Computed values

According to PET-MAD-S 1.6 (machine-learned potential), V2SeS (P-6m2) has an elastic stiffness c44 of 140.5 GPa, a ν (Hill average) of 0.218, a polycrystalline longitudinal elastic wave velocity vl of 6.534 km s⁻¹, a transverse sound velocity vt of the polycrystalline aggregate of 3.922 km s⁻¹ and a Debye characteristic temperature from elastic data of 532.0 K.